## In6AlSb7 (space group R3, #146), neutral Sb monovacancy (site 3 of 3), supercell size: 42 atoms, reference: pure elements
r2SCAN meta-GGA results
remark: doubtful
ΔE_f: 2.97 eV

## La2Rh4InSn3 (space group P-4m2, #115), neutral In antisite on the Sn site (4-fold site), supercell size: 30 atoms, reference: pure elements
DFT (PBEsol) results
ΔE_f: 0.50 eV

## V2AlN (space group R-3m), neutral Al vacancy, 28-atom cell, from the pure elements
MACE-MPA-0 (machine-learned potential) results
ΔE_f: 1.65 eV

## In2Ga3Al2Sb7 (space group Imm2), neutral In-on-Al antisite (site 2 of 2), 28-atom cell, from the pure elements
r2SCAN+D3(BJ)-ATM results
ΔE_f: 0.08 eV

## Sr3VSi2O8 (space group P-3m1), neutral Si vacancy, 42-atom cell, from the pure elements
BEEF-vdW results
remark: doubtful: it includes the strain energy of another functional's geometry
ΔE_f: 3.98 eV

## Cs2SrMgBi2 (space group P-4m2, #115), neutral Sr antisite on the Cs site, supercell size: 24 atoms, reference: pure elements
DFT (PBEsol) results
ΔE_f: 0.42 eV

## FePdNi (space group I4mm, #107), neutral Ni antisite on the Fe site, supercell size: 27 atoms, reference: pure elements
r2SCAN meta-GGA results
ΔE_f: -0.06 eV

## Mg2Hg2ZnS5 (space group Cm, #8), neutral Hg antisite on the S site (next to 1 Hg and 3 Mg), supercell size: 30 atoms, reference: pure elements
MACE-MPA-0 (machine-learned potential) results
ΔE_f: 3.04 eV

## Pd4AuIn3 (space group P4/mmm, #123), neutral In antisite on the Pd site (site 2 of 2), supercell size: 32 atoms, reference: pure elements
DFT (PBEsol) results
ΔE_f: 1.26 eV

## CdHg2S3 (space group I-4m2), neutral S vacancy (next to 4 Hg), 30-atom cell, from the pure elements
SevenNet-0 (machine-learned potential) results
ΔE_f: 1.05 eV

## Mo4SSe5Te2 (space group P1, #1), neutral Mo monovacancy (site 2 of 4), supercell size: 24 atoms, reference: pure elements
r2SCAN+rVV10 results
ΔE_f: 3.98 eV

## TiPtS4 (space group P-3m1, #164), neutral S antisite on the Pt site, supercell size: 36 atoms, reference: pure elements
r2SCAN+rVV10 results
ΔE_f: 2.58 eV

## Fe8Zn (space group I4/mmm), neutral Fe vacancy (14-fold site), 27-atom cell, Zn-rich
r2SCAN meta-GGA results
ΔE_f: 1.74 eV

## MgPd9Cu2 (space group P4/mmm, #123), neutral Cu monovacancy, supercell size: 48 atoms, reference: pure elements
HSE06 hybrid DFT results
remark: doubtful: it includes the strain energy of another functional's geometry
ΔE_f: 1.62 eV

## CoAgCu3 (space group I4mm, #107), neutral Cu monovacancy (next to 4 Ag, 4 Co and 4 Cu), supercell size: 25 atoms, reference: pure elements
MACE-MPA-0 (machine-learned potential) results
ΔE_f: 0.98 eV

## Y3NiSn5 (space group P31m, #157), neutral Sn monovacancy (10-fold site), supercell size: 27 atoms, reference: pure elements
r2SCAN+rVV10 results
remark: doubtful: the cells may differ in a second way, such as a distortion that only some of them made, so their differences needn't come from the stated change
ΔE_f: 0.62 eV